At the r²SCAN+rVV10 level, Rb2NaP (P63/mmc) shows a mass-specific isochoric heat capacity at 298 K of 0.432 J g⁻¹ K⁻¹.

According to r²SCAN+rVV10, monoclinic HfMn₂Te₄ (C2/m, monoclinic) (temp. 300 K) has a 50% quantile of the κ_L-weighted phonon frequency distribution of 38 cm^-1 and a 90% quantile of the κ_L-weighted phonon frequency distribution of 104 cm^-1.

According to r²SCAN, ZrRhSb (F-43m) (at 600 K) has a 100 × F_cubic/F_harmonic at classical thermal displacements of 18, a percent of heat-carrying phonon scattering due to four-phonon processes of 11 and a 100 × κ_C/(κ_P + κ_C) of 1.

According to r²SCAN+U, rhombohedral B₂CeCrO₆ (R-3, rhombohedral) has a u_rms of Ce along c at 298 K of 0.072 Å, a √⟨u_⊥c²⟩ of Ce at 298 K of 0.087 Å, a u_rms of Cr along c at 298 K of 0.068 Å, a √⟨u_⊥c²⟩ of Cr at 298 K of 0.059 Å, a u_rms of B along c at 298 K of 0.080 Å and a √⟨u_⊥c²⟩ of B at 298 K of 0.070 Å.